DFT (r2SCAN) run on cubic Cr4NiGaS8 (space group F-43m) (remark: doubtful: the run may have ended in a false, metastable or unconverged electronic or spin state) finished: density of electronic states g(E) within roughly 0.4 eV on either side of the Fermi level = 0.266 states/eV per atom, degree of spin polarisation around EF = -82.33 %
r2SCAN+SOC run on SrMgSn2Al (space group I-4m2) finished: density of electronic states g(E) within roughly 0.2 eV on either side of the Fermi level = 0.302 states/eV per atom
DFT (r2SCAN) run on hexagonal manganese disilicide (space group P6422), lattice fixed to that of VSi2 (remark: without LO-TO splitting) finished: highest Γ-point phonon frequency = 415 cm⁻¹
hybrid DFT (HSE06) run on Pd4CuSi3 (space group P4/mmm) finished: density of electronic states g(E) within roughly 0.2 eV on either side of the Fermi level = 0.307 states/eV per atom
r2SCAN+rVV10 run on rhombohedral Y2CBr2 (space group R-3m), shear strain of +2.4% between the [11-20] and [0001] directions finished: calculated minimum vertical band gap = 1.181 eV
PET-OMAD-S (machine-learned potential) run on cubic Ba2AlSbO6 (space group Fm-3m) finished: volume = 12.6 Å^3/atom
DFT (PBEsol) run on tetragonal Sc2PtO2 (space group I4/mmm) finished: lowest optical phonon frequency at Γ (imaginary shown as negative) = 49.87 cm⁻¹
DFT (PBEsol) run on orthorhombic SnPtSe4 (space group Imma) (remark: doubtful: the gap is so narrow that the bands may be inverted) finished: hole effective mass (harmonic mean over directions) = 0.481 m0